DFT results

wadeite (ZrK2Si3O9), Zr-site Al
functional: r²SCAN with HSE06 band edges
remark: further charges may be stable
zero phonon line (electron capture at charge 0): 4.52 eV
relaxation energy (electron capture at charge 0): 1.75 eV
mean phonon energy (electron capture at charge 0): 81 meV
lower bound on the Huang Rhys factor (electron capture at charge 0): 21.7
classical barrier to nonradiative capture (electron capture at charge 0): 1.10 eV
emission peak if radiative (electron capture at charge 0): 2.77 eV

Ruddlesden-Popper Ti2Ca3O7, Ti-site vacancy
functional: HSE06
remark: further charges may be stable
transition level above valence band (+4/+2): 1.27 eV
transition level below conduction band (+4/+2): 2.79 eV
transition level above valence band (+2/0): 1.52 eV
transition level below conduction band (+2/0): 2.54 eV
transition level above valence band (0/-4): 1.70 eV
transition level below conduction band (0/-4): 2.36 eV

Si2CN4 (Aea2), N-site vacancy, site 8b at 0.03 0.09 0.06
functional: DD-RSH-CAM
remark: further charges may be stable
transition level above valence band (+1/0): 3.90 eV
transition level below conduction band (+1/0): 3.56 eV
transition level above valence band (0/-1): 5.00 eV
transition level below conduction band (0/-1): 2.46 eV

ZnMgSe2 (P-4m2), H interstitial, in the growth that favours it most
functional: r²SCAN+rVV10 with HSE06 band edges
formation energy with Fermi level at valence band top (charge +1): 0.43 eV
formation energy with Fermi level at valence band top (charge -1): 3.92 eV

BiNiLa2 (Pnma), (101) face, terminated by Bi over La
functional: r²SCAN+rVV10
outer atoms move out from slab middle (Bi): -0.12 Å

SnTe3O8 (Ia-3), Sn-site Fe
functional: r²SCAN with HSE06 band edges
remark: further charges may be stable
unpaired electrons (charge +1): 3
unpaired electrons (charge -1): 5
unpaired electrons (charge -2): 4
unpaired electrons (charge -4): 4

CaBi6V4O20 (P-1), Sn on Bi's site, site 2i at 0.2 0.71 0.67
functional: HSE06
transition level above valence band (+1/-1): 2.26 eV
transition level below conduction band (+1/-1): 1.72 eV

Ag2Ti4O9 (C2/m), Cl on O's site, site 4i at 0.48 0 0.14
functional: r²SCAN with HSE06 band edges
transition level above valence band (+1/0): 2.36 eV
transition level below conduction band (+1/0): 0.81 eV

orthorhombic ScLaO3, La-site vacancy
functional: r²SCAN with HSE06 band edges
zero phonon line (electron capture at charge +1): 4.47 eV
relaxation energy (electron capture at charge +1): 3.39 eV
emission peak if radiative (electron capture at charge +1): 1.08 eV
emission width at 300 K (electron capture at charge +1): 1.03 eV

GaP, Zr migration by the interstitial mechanism, zinc-blende, charge 0, unpaired electrons: 2
functional: RPA+ on r²SCAN's orbitals
remark: r2SCAN's gap at that k-point is only 0.49 eV in one structure, and the RPA is unsure at small gaps
migration barrier (in all three dimensions): 1.57 eV

MgO (Fm-3m), interstitial H next to interstitial H
functional: HSE06
metastable transition level above valence band (+2/+1): 4.37 eV
metastable transition level below conduction band (+2/+1): 2.17 eV
metastable transition level above valence band (+1/0): 2.59 eV
metastable transition level below conduction band (+1/0): 3.95 eV
metastable transition level above valence band (-1/-2): 4.75 eV
metastable transition level below conduction band (-1/-2): 1.79 eV

Na2ZnS2 (Ibam), neutral Zn vacancy, Zn-rich
functional: r²SCAN
change of net moment: 0.0 μB

ZrHfO4 (Pc), complex of Hf-site La and Hf-site La, an ordered alloy
functional: PBE0
remark: the host may rearrange around La_Hf–La_Hf(+2); La_Hf–La_Hf can rearrange into a lower defect
metastable transition level above valence band (+2/+1): 0.92 eV

In2ZnTeSe3 (P1)
functional: r²SCAN+rVV10 with HSE06 band edges
p type limit above valence band: 0.70 eV
n type limit below conduction band: 0.14 eV

Ta3BiO9 (P2_1/m), (10-2) face, terminated by 2 O over 2 O and O
functional: r²SCAN
surface energy: 0.77 J/m2

LuTlTe2 (R-3m), Tl-site vacancy
functional: r²SCAN+rVV10 with HSE06 band edges
remark: Its formation energy is below zero at every Fermi level, so either the crystal takes up this defect in bulk, or a competing phase that would limit it isn't listed
transition level above valence band (0/-1): 0.01 eV
transition level below conduction band (0/-1): 0.95 eV

RuYSi (Pnma), (001) face, terminated by Y over Si
functional: r²SCAN
work function: 2.67 eV

Ta0.5W0.5B (Cmcm), statistically disordered mixed crystal
functional: r²SCAN
mixing energy: -8.7 meV/atom
interaction parameter: -0.069 eV per shared site
density: 14.91 g/cm³
volume above Vegard's law: -0.2 %

AlIrFeTi (F-43m), self-trapped hole polaron
functional: r²SCAN
remark: no self-trapped carrier was found
trapping energy: 0.00 eV

IrOF2 (Pca2_1)
functional: r²SCAN+rVV10
layer net moment: 0.86 μB per formula unit
layer thickness between outermost nuclei: 5.69 Å
layer strain when freed: 0.0 %
layer spacing in the crystal: 7.43 Å
shortest contact between layers: 2.68 Å

Sc0.233Hf0.767N (Fm-3m), statistically disordered mixed crystal
functional: r²SCAN
remark: Its Hf was calculated without spin, though such an ion may have a moment. In our three tests the state with spin was the lower, so these values may be a wrong state's
mixing energy: -45.7 meV/atom
interaction parameter: -0.511 eV per shared site
density: 11.64 g/cm³
volume above Vegard's law: -0.2 %

A-La2O3, complex of La-site Hf and La-site Ge
functional: r²SCAN
remark: the host may rearrange around Ge_La–Hf_La(0)
metastable transition level above valence band (+1/0): 1.92 eV
metastable transition level above valence band (0/-1): 3.82 eV

Pt(Se0.6285S0.3715)2 (P-3m1), statistically disordered mixed crystal
functional: HSE06
gaps to the conduction edge at other points (near k = (0.28, 0.33, 0.05)): 0.71 eV
gaps to the conduction edge at other points (near k = (0.11, 0.17, 0.45)): 0.79 eV

Cu3PS4 (Pmn2_1), Cu-site vacancy, site 2a at 0 0.15 0
functional: HSE06
transition level above valence band (0/-1): 0.11 eV
transition level below conduction band (0/-1): 2.13 eV

Ga4HgP4Se (R3m), Ga-site Ni, site 3a at 0 0 0.59, in the growth that favours it most
functional: r²SCAN with HSE06 band edges
formation energy with Fermi level at valence band top (charge +1): 1.85 eV
formation energy with Fermi level at valence band top (charge 0): 1.78 eV
formation energy with Fermi level at valence band top (charge -1): 2.03 eV
formation energy with Fermi level at valence band top (charge -2): 3.11 eV
formation energy with Fermi level at valence band top (charge -3): 4.77 eV

In2Mg4N (I4_1/amd), (001) face, terminated by In over Mg
functional: r²SCAN
surface energy: 0.97 J/m2

La3CuGeS7 (P63), La vacancy
functional: HSE06
transition level above valence band (+2/+1): 0.21 eV
transition level below conduction band (+2/+1): 2.50 eV
transition level above valence band (+1/-2): 0.83 eV
transition level below conduction band (+1/-2): 1.87 eV
transition level above valence band (-2/-3): 1.23 eV
transition level below conduction band (-2/-3): 1.48 eV

Sr2Sc2(B2O5)(BO3)2 (P-1), Li on Sr's site
functional: r²SCAN with HSE06 band edges
remark: further charges may be stable
zero phonon line (electron capture at charge 0): 4.89 eV
relaxation energy (electron capture at charge 0): 1.36 eV
mean phonon energy (electron capture at charge 0): 88 meV
classical barrier to nonradiative capture (electron capture at charge 0): 2.28 eV
emission peak if radiative (electron capture at charge 0): 3.53 eV
emission width at 300 K (electron capture at charge 0): 0.85 eV

Mo2BaTeO9 (P2_1), (100) face, terminated by O (out of 3 O) over 2 O (out of 3 O) and Mo2O, from the bulk band edges
functional: HSE06
electron affinity: 5.07 eV

cubic Laves phase Al2U, (110) face, terminated by Al over UAl and, on the other side, terminated by UAl over Al
functional: r²SCAN
mean surface energy: 1.55 J/m²
mean tensile surface stress averaged over directions: 1.1 N/m

In2SbAs (P-4m2), single copper impurity atom
functional: r²SCAN+rVV10
remark: it replaces In; with a chemical potential of -0.4 eV for the replaced atom
heat of solution from its element: 1.21 eV

La(H2PO2)3·H2O (P-1), (010) face, terminated by half a layer of H over O
functional: r²SCAN+rVV10
outer atoms move out from slab middle (H): -0.58 Å